DFT results

Formula, Space group, Method, Remark, top zone-centre optical mode [cm^-1]
NaNd2RuO6, "P2_1/c, no. 14", r2SCAN meta-GGA, without LO-TO splitting, 681
La2CoGeO6, "P2_1/c, no. 14", r2SCAN+U, without LO-TO splitting, 693
MgAl2SnO6, "R3, no. 146", r2SCAN meta-GGA, without LO-TO splitting, 712
CaZn2MnF8, "I-4, no. 82", r2SCAN+U, without LO-TO splitting, 484
Rb2CoF4, "I4/mmm, no. 139", r2SCAN+U, without LO-TO splitting, 396
Cs2LiAl3F12, "R-3m, no. 166", r2SCAN meta-GGA, without LO-TO splitting, 702
LiY(CN2)2, "Pbcn, no. 60", r2SCAN meta-GGA, has imaginary modes; without LO-TO splitting, 2253
wurtz-kesterite Ag2FeSiS4, -, r2SCAN meta-GGA, without LO-TO splitting, 509
MgIn2HfO6, "R3, no. 146", r2SCAN meta-GGA, without LO-TO splitting, 669
AsS2, "C2/m, no. 12", r2SCAN+rVV10, has imaginary modes; without LO-TO splitting, 486
NaCu2(SeO4)2(OH)2, "C2/m, no. 12", r2SCAN meta-GGA, without LO-TO splitting, 3448
BaAcAgS3, "Cmcm, no. 63", r2SCAN+rVV10, has imaginary modes; without LO-TO splitting, 271
Ca3N2, "Ia-3, no. 206", r2SCAN meta-GGA, without LO-TO splitting, 478
Sr2InReO6, "P2_1/c, no. 14", r2SCAN meta-GGA, without LO-TO splitting, 789
BaAg2HfSe4, "I222, no. 23", r2SCAN+rVV10, without LO-TO splitting, 235
La4N2Se3, C2/c, r2SCAN+rVV10, without LO-TO splitting, 526